Simulation summary

We ran r²SCAN with HSE06 band edges on cobalt incorporated on the germanium sublattice (Co_Ge) in orthorhombic CaGe2O5 (4e (0, 0, 0.25)) and found that its E(1+/0) - E_VBM is 1.17 eV, its E_CBM - E(1+/0) is 3.71 eV, its E(0/1-) - E_VBM is 2.44 eV, its E_CBM - E(0/1-) is 2.44 eV, its E(1-/2-) - E_VBM is 4.52 eV and its E_CBM - E(1-/2-) is 0.36 eV.
We ran HSE06 on a defect pair of carbon incorporated on the arsenic sublattice and copper incorporated on the gallium sublattice (C_As–Cu_Ga) in zinc-blende gallium(III) arsenide (remark: C_As–Cu_Ga(0) may not be converged) and found that its complex binding energy (C_As¹⁻ + Cu_Ga⁰ + h⁺ → (C_As-Cu_Ga)⁰, positive if bound) is -0.26 eV.